Simulation summary

Within r2SCAN, Rb₂PtTeO₅ (Cmcm) is found to have a formation energy from the elements of -1.3 eV atom⁻¹.
ZnVO₃ (P-1) was studied in HSE06, where its theoretical bandgap energy equals 2.5 eV.